Calculated properties

compound & symmetry & method & result \\
\hline
La2Mg4RuPd & Amm2 & DFT (r2SCAN) & calculated band gap 0.0 eV \\
Ti4Ni15Sb & P4/mmm & DFT (r2SCAN) & mean Bader charge (Ti) 1.46 e; mean Bader charge (Ni) -0.41 e; mean Bader charge (Sb) 0.28 e \\
Li4Pu3S8 & R-3m & DFT (r2SCAN) & energy of formation -1.6 eV per atom \\
Y3CuGeS7 & P63 & DFT (r2SCAN) & electron density of states mass 1.3 m_e; effective density of conduction states at 300 K 3.7e+19 per cm³; distance to the next conduction band 0.37 eV; hole mass 1.3 m_e; hole density of states mass 2.1 m_e; effective density of valence states at 300 K 7.7e+19 per cm³ \\
C8H7KO2S & P21/c & r²SCAN+rVV10 & elastic constant (C11) 39.0 GPa; elastic constant (C12) 7.8 GPa; elastic constant (C13) 7.5 GPa; elastic constant (C22) 22.1 GPa; elastic constant (C23) 10.6 GPa; elastic constant (C33) 24.0 GPa \\
SrSnS3 & Cmcm & DFT (r2SCAN) & hole mass (along a) 0.50 m_e; hole mass (along c) 1.9 m_e; hole mass (along b) 3.2 m_e \\
KNa2PSe4 & P-421c & r²SCAN+rVV10 shifted to the HSE06 gap & refractive index at long wavelengths 2.17; electronic permittivity 4.73; refractive index at 589 nm 2.28; birefringence at long wavelengths 0.040; birefringence at 589 nm 0.047; onset of direct absorption at 1 per μm 3.21 eV \\
RhIr3Si4 & Pm & DFT (r2SCAN) & volume 14 Å³ per atom \\
Pt-Al compound PtAl3 & P21/m & DFT (r2SCAN) & nearest neighbours (Pt–Al) 2.54 Å \\
V-Mn-Fe compound V3MnFe & C2/m & DFT (r2SCAN) & mean Bader basin volume (V) 11.0 Å³; mean Bader basin volume (Mn) 14.1 Å³; mean Bader basin volume (Fe) 14.2 Å³ \\
Ca4InAl & C2/c & DFT (r2SCAN) & bulk modulus 27 GPa \\
WCo2RuP4 & P-6m2 & DFT (r2SCAN) & volume 13 Å³ per atom \\
elpasolite Cs2NaYBr6 & Fm-3m & hybrid DFT (HSE06) & calculated band gap 5.5 eV \\
Sr-Pt-Ag-Sn compound Sr2Pt4AgSn3 & P-4m2 & DFT (r2SCAN) & reflectance (450 nm) 46 %; reflectance (550 nm) 52 %; reflectance (633 nm) 56 %; reflectance (650 nm) 58 % \\
cesium nickel protactinium selenide (CsNiPaSe3) & P21/m & r²SCAN+rVV10 & plasma frequency 0.51 eV; rms Fermi velocity 0.97 ×10⁵ m/s; resistivity times mean free path 251 ×10⁻¹⁶ Ω m²; lowest plasma frequency 0.15 eV; highest plasma frequency 0.83 eV; resistivity times mean free path along best axis 106 ×10⁻¹⁶ Ω m² \\
Ta-Ir compound Ta4Ir5 & I4/mmm & DFT (r2SCAN) & electrons per atom (filled shells, Ta 5d) 3.9; band centre from the Fermi level (filled shells, Ta 5d) -3.42 eV; electrons per atom (filled shells, Ir 5d) 7.9; band centre from the Fermi level (filled shells, Ir 5d) -4.01 eV \\
CoZnGe & P42/mmc & DFT (r2SCAN) & nearest neighbours (Co–Ge) 2.41 Å; nearest neighbours (Co–Zn) 2.41 Å \\
Y4AgSe2S & P2/m & DFT (r2SCAN) & reflectance (450 nm) 32 %; reflectance (550 nm) 42 %; reflectance (633 nm) 47 %; reflectance (650 nm) 48 % \\
Y-Al-Bi compound Y10Al3Bi3 & P-62m & DFT (r2SCAN) & elastic constant (C11) 130 GPa; elastic constant (C12) 40.3 GPa; elastic constant (C13) 28.5 GPa; elastic constant (C33) 101 GPa; elastic constant (C44) 40.4 GPa \\
V-Cr-Mn compound VCrMn2 & P4/mmm & DFT (r2SCAN) & field gradient Vzz (V) 1.46 ×10²¹ V/m²; field gradient's asymmetry (V) 0.00; quadrupole coupling size (V) 1.84 MHz; highest NQR line (V) 0.394 MHz; field gradient Vzz (Cr) -1.62 ×10²¹ V/m²; field gradient's asymmetry (Cr) 0.00 \\
barium palladium copper antimonide (Ba2Pd6CuSb) & C2/m & DFT (r2SCAN) & absorption of a small sphere in water (400 to 700 nm) 18 μm²/μm³; absorption of a small sphere in water (700 to 1350 nm) 5.7 μm²/μm³ \\
Sc-Co compound Sc4Co3 & R-3m & DFT (r2SCAN) & energy of formation -0.1 eV per atom \\
Mg-Pt-Ag compound Mg5Pt6Ag & Immm & DFT (r2SCAN) & resistivity times mean free path along worst axis 12.7 ×10⁻¹⁶ Ω m² \\
Cu-Ag compound Cu7Ag & Cmmm & DFT (r2SCAN) & interband ε2 (0.5 eV) 6.9; interband ε2 (0.75 eV) 2.1; interband ε2 (1 eV) 0.91; interband ε2 (1.25 eV) 0.47; interband ε2 (1.5 eV) 0.33; interband ε2 (2 eV) 7.0 \\